According to RPBE//rev-vdW-DF2, HCHO adsorbed on the N-terminated (10-11) surface of ε-TaN (remark: the same calculation in rev-vdW-DF2 missed its lab check) has an adsorption energy (negative if bound) of -2.40 eV and a formation energy (against CH4(g), H2O(g) and H2(g)) of -0.03 eV.